First-principles data

Q: What does r²SCAN+rVV10 give for Cs₂S₂Te (space group Cmc2₁)?
A: The electron effective mass m* is 0.62 m₀.

Task: estimate the r²SCAN+rVV10 result for Ba₂CrInTe₅ (space group Cmc2₁).
Answer: electron effective mass m* 0.75 m₀

Q: What does r2SCAN give for MgO₆PtPu (space group P3̄1c)?
A: The electron effective mass m* is 32.00 m₀.

Q: What does r2SCAN give for H₃Rb (space group R3m)?
A: The electron effective mass m* is 1.10 m₀.

Q: What does r²SCAN+U+rVV10 give for TiBrCl2 (space group Amm2)?
A: The electron effective mass m* is 8.00 m₀.

Q: What does r2SCAN give for AsLi₂RbS₄ (space group I4̄2m)?
A: The electron effective mass m* is 0.68 m₀.

Q: What does r²SCAN+U give for O₆Ra₂TaTi (space group I4/mmm)?
A: The electron effective mass m* is 0.73 m₀.

Task: estimate the r²SCAN+U+rVV10 result for cubic AgCl₆Cs₂Fe.
Answer: electron effective mass m* 1.90 m₀

Task: estimate the r²SCAN+rVV10 result for C₁₀H₈MnO₆ (space group C2/c).
Answer: electron effective mass m* 7.30 m₀

Task: estimate the r2SCAN result for Eu₂GeS₄ (space group P2₁/m).
Answer: electron effective mass m* 0.62 m₀

Q: What does r2SCAN give for RbLiSeO4 (space group P63)?
A: The electron effective mass m* is 0.65 m₀.

Task: estimate the r²SCAN+U result for GeV2O4F2 (space group Pnma).
Answer: electron effective mass m* 15.00 m₀

Task: estimate the r2SCAN result for K2(OH)Cl (space group P21/m).
Answer: electron effective mass m* 0.48 m₀

Q: What does r²SCAN+rVV10 give for Ba2CeGaS5 (space group Cmc21)?
A: The electron effective mass m* is 0.56 m₀.

Task: estimate the r2SCAN result for CaLu₂O₄ (space group Fd3̄m).
Answer: electron effective mass m* 0.42 m₀

Task: estimate the r²SCAN+rVV10 result for GaLaSe₂ (space group P2₁/m).
Answer: electron effective mass m* 0.38 m₀